Simulation summary

| crystal | symmetry | case | functional | remark | result |
|---|---|---|---|---|---|
| CsSb | P3121 | - | DD-r2SCANH with spin-orbit coupling | - | excess of the least direct gap over the band gap by DD-r2SCANH 0.11 eV |
| ErZnAsO | P4/nmm | - | r2SCAN | 4f moments left out | net magnetic moment 0.00 μB/atom |
| Ga₄Pt₂Ir₂Y₃ | Immm | - | PBE | - | cohesive energy 5.30 eV/atom; states at Fermi level 0.54 per eV per atom |
| AgTmTe₂ | R3m | - | HSE06 | 4f levels left out | calculated least direct gap 2.50 eV |
| Cu₃Na₂KTe₃ | P6̄m2 | - | r2SCAN+rVV10 | - | static dielectric constant 10.3 |
| Ba2SbBSe5 | C2 | gap: HSE06, wavelength: 589, thickness: 500 | an independent-particle absorption spectrum (r2SCAN+rVV10, shifted to HSE06's gap) | - | calculated height of the onset of absorption above the band gap 0.34 eV; spread of the onset of absorption between polarisations 0.19 eV; absorption coefficient at 589 nm 0.00 per μm; limiting solar efficiency of a film 500 nm thick 10.4 %; refractive index at 589 nm 2.63; birefringence at 589 nm 0.358 |
| La4CuO7 | C2/m | - | r2SCAN | - | density 6.67 g/cm³; energy above competing phases -6 meV/atom; cohesive energy 6.51 eV/atom |
| MgCaLi₂F₆ | P2₁ | - | HSE06 | - | calculated least direct gap 9.81 eV |
| YLaTe₃ | R3m | - | rev-vdW-DF2 | - | net magnetic moment 0.00 μB/atom |
| BiPd₄Sb₁₂ | Im3̄ | - | r2SCAN | - | bulk modulus 79 GPa |
| ZnCdTe₂ | I4̄2d | - | r2SCAN | - | volume 31.9 Å³/atom |
| Ca₃BN₃ | P4/mmm | - | PBE | - | formation energy -1.07 eV/atom |
| Ba4Cu2HgZnO8 | I4/mmm | - | r2SCAN | - | density 6.85 g/cm³; energy above competing phases 129 meV/atom; cohesive energy 4.35 eV/atom |
| MnCr₂Si₆ | Immm | - | PBE | - | bulk modulus 193 GPa |
| Sr2MnTiO6 | Fm-3m | - | PBE | - | density 5.34 g/cm³; energy above competing phases 2 meV/atom; cohesive energy 5.84 eV/atom |
| Cr₂Se₂BrCl | P3m1 | - | r2SCAN+rVV10 | - | density 4.72 g/cm³; energy above competing phases 3 meV/atom; cohesive energy 3.68 eV/atom |